When Pb2ScSbO6 (C2/c) is calculated with r²SCAN shifted to the HSE06 gap, the E_onset (direct absorption, α = 1/μm) is 3.93 eV, the theoretical absorption onset relative to the band gap is 0.05 eV, the E_onset (direct absorption, α = 10/μm) is 4.72 eV, the 589 nm absorption coefficient due to k-conserving transitions is 0.00 per μm and the ideal PCE at 0.5 μm absorber thickness (direct transitions only) is 0.1 %.

We ran r²SCAN shifted to the HSE06 gap on Na₃TbHo₂S₆ (C2/m, #12) and found that its RI (λ = 589 nm, ⊥ ab plane) is 2.22, its index of refraction along b at a wavelength of 589 nm is 2.36 and its RI at 589 nm (along a) is 2.36.

When Rb₂MnBr₅ (I4mm, #107) is calculated with r²SCAN+U+rVV10, the average Rb Bader charge is 0.87 e, the average Mn Bader charge is 1.37 e and the average Br Bader charge is -0.62 e.

When EuRhAl₄Si₂ (P4/mmm, #123) is calculated with r2SCAN, the average Eu Bader charge is 1.29 e, the average Rh Bader charge is -4.34 e, the average Al Bader charge is 1.75 e and the average Si Bader charge is -1.98 e.

We ran r2SCAN on V2NiGa (Immm) and found that its magnetic moment is 0.0 Bohr magnetons per atom.

We ran r2SCAN on InGe2TaO8 (I-4m2) and found that its theoretical E_g (direct) is 4.19 eV and its theoretical band gap with SOC is 4.19 eV.

When OsCl4 (Cmmm) is calculated with r²SCAN+rVV10, the electron band mass is 4.30 m0.

When Sc₆NiRu (I4/mmm, #139) is calculated with r2SCAN, the 3d orbital population per Sc atom (occupied states) is 1.9, the mean energy of the filled scandium 3d states measured from the Fermi level is -1.38 eV, the 3d orbital population per Ni atom (occupied states) is 8.8, the mean energy of the filled nickel 3d states measured from the Fermi level is -2.44 eV, the 4d orbital population per Ru atom (occupied states) is 7.6 and the mean energy of the filled ruthenium 4d states measured from the Fermi level is -2.33 eV.

We ran r2SCAN on Zr2RuCu (P4/mmm) and found that its reflection dip wavelength λ_dip is 410 nm and its dip reflectance is 45 %.

When Sc2OCl3 (C2/m) is calculated with r²SCAN+rVV10, the V/N is 19 A^3/atom.

When Ba₂Sr₂Bi₂S (I4/mmm, #139) is calculated with r²SCAN+rVV10, the Pugh's ratio B/G is 1.60, the longitudinal sound velocity is 3.39 km s⁻¹, the transverse speed of sound is 1.98 km s⁻¹, the Debye sound velocity v_D is 2.19 km s⁻¹, the Debye characteristic temperature is 191 K and the amorphous limit of the lattice thermal conductivity is 0.35 W/m-K.

We ran r2SCAN on BaYON (Pca2₁, #29) and found that its bulk elastic modulus is 72 GPa.